First-principles data

| compound | space group | system | expt. | method | remark | result |
|---|---|---|---|---|---|---|
| C14 HfFe₂ | P6₃/mmc, hexagonal | - | - | r2SCAN | - | shear modulus of elasticity 92 GPa; tensile modulus 229 GPa |
| As1 Cu1 Na2 | Cmcm, orthorhombic | - | - | HSE06 | - | calculated E_gap 1.3 eV |
| H1 Hf2 Sb2 | C2/m, monoclinic | - | - | r2SCAN | - | ρ 10.57 g/cm^3; ΔE vs. competing phases 2 meV atom⁻¹; energy of cohesion 4.64 eV per atom; DOS at the Fermi level 0.32 per eV per atom |
| Al1 O5 Ti2(023) | Cmcm, orthorhombic | - | - | r2SCAN+rVV10 | - | work function Φ 3.6 eV |
| Co2 Cu1 Li2 O6 | C2/m, monoclinic | - | - | r2SCAN | - | ΔEf -1.4 eV per atom |
| tetragonal chalcocite (Cu₂S) | - | - | density = 5.93 g/cm³ (tetragonal, quenched high-pressure form, specific gravity); Cu2S (phase not stated): cohesive energy = 3.55 eV per atom (heats of formation) | r2SCAN | - | ρ 6.05 g/cm^3; ΔE vs. competing phases 25 meV atom⁻¹; energy of cohesion 3.78 eV per atom |
| β-Ga2Se3 | Cc | - | Ga2Se3 (phase not stated): cohesive energy = 3.37 eV per atom (heats of formation) | r2SCAN | - | ρ 4.96 g/cm^3; ΔE vs. competing phases -21 meV atom⁻¹; energy of cohesion 3.35 eV per atom |
| Ge1 In1 Na1 Se4 | P2₁/c, monoclinic | - | - | r2SCAN+rVV10, without spin-orbit coupling, over all directions | - | me* 0.29 m_e |
| La1 O6 Sm3 | Cm, monoclinic | - | - | r2SCAN | 4f moments left out | magnetic moment 0.0 μB per atom |
| Ca4Bi2O | I4/mmm | - | - | r2SCAN | - | shear modulus of elasticity 34 GPa; tensile modulus 83 GPa |
| Ba12 La7 Nb8 O60 Ti8 Tm1 | P3m1, trigonal | - | - | r2SCAN | - | cell volume per atom 13 A^3/atom |
| Ag2BeSnS4 | I-4 | - | - | r2SCAN | - | cell volume per atom 21 A^3/atom |
| Mg1 N2 Ti1 | Pnma, orthorhombic | - | - | r2SCAN | - | ρ 3.64 g/cm^3; ΔE vs. competing phases 36 meV atom⁻¹; energy of cohesion 5.52 eV per atom |
| Sc2 Si1 Te1 | P6₃/mmc, hexagonal | - | - | r2SCAN | - | ρ 4.40 g/cm^3; ΔE vs. competing phases 26 meV atom⁻¹; energy of cohesion 4.84 eV per atom; DOS at the Fermi level 0.17 per eV per atom |
| stannite-type Cu₂ZnGeS₄ | - | - | - | r2SCAN | - | minimum surface energy among terminations of the (001) plane 0.491 J m⁻² |
| Au1 Bi1 Sb1 | C2, monoclinic | - | - | r2SCAN+rVV10 | - | magnetic moment 0.0 μB per atom |
| Cd1 Cu2 S3 Se1 Ti1 | Cm, monoclinic | - | - | DD-r2SCANH with spin-orbit coupling | - | calculated E_gap 1.4 eV |
| Nb8 Ni2 Pd1 Sb4 | I4̄2m, tetragonal | - | - | r2SCAN | - | ΔEf -0.3 eV per atom |
| ScRh2Si | Cmcm | neutral Rh vacancy | - | r2SCAN | - | total magnetic moment difference (cell with one vacancy minus perfect cell) 0.00 μ_B |
| Ba1 Ca1 O6 Ti2 | Amm2, orthorhombic | - | - | HSE06 | - | cell volume per atom 12 A^3/atom |
| Gd1 Te3(010) | Cmcm, orthorhombic | - | - | r2SCAN+rVV10 | - | surface energy 0.2 J m⁻² |
| Al1 N1 O2 Zn2 | Cmc2₁, orthorhombic | Cu_Al | - | the study of a defect (r2SCAN, against HSE06's band edges) | - | formation energy of the defect with the Fermi level at mid-gap, under growth conditions that favour it 3.64 eV |
| K3 O8 Sc1 V2 | P3̄m1, trigonal | - | - | r2SCAN+rVV10 | - | ΔEf -2.8 eV per atom |
| Ca6 O8 Si1 | Fm3̄m, cubic | - | - | r2SCAN | - | magnetic moment 0.0 μB per atom |
| ordered GeTe₀.₂Se₀.₈ | C2/m, monoclinic | ISPIN = 1 | - | r2SCAN+rVV10 | - | ΔEf -0.2 eV per atom |
| C2 Si1 Zr3(101̄0) | P6₃/mmc, hexagonal | - | - | r2SCAN | - | work function Φ 3.2 eV |
| Co5 Mg1 Ti4 | P4/mmm, tetragonal | - | - | r2SCAN+rVV10 | - | calculated E_gap 0.0 eV |
| Ca1 Cd16 Mg7 S8 Se16 | Pm, monoclinic | - | - | HSEsol | - | magnetic moment 0.0 μB per atom |
| ordered Mg₀.₂Cd₀.₈Te | I4̄m2, tetragonal | - | - | r2SCAN | - | cell volume per atom 35 A^3/atom |
| Ba2 O6 Sr1 Te1 | C2/m, monoclinic | - | - | HSE06 | - | calculated E_gap 5.3 eV |
| Ba5 Bi1 Ir4 O18 | P1, triclinic | - | - | r2SCAN | - | bulk modulus B0 34 GPa |
| Ca3 O7 Ti2 | Cmc2₁, orthorhombic | - | - | PBEsol | - | cell volume per atom 12 A^3/atom |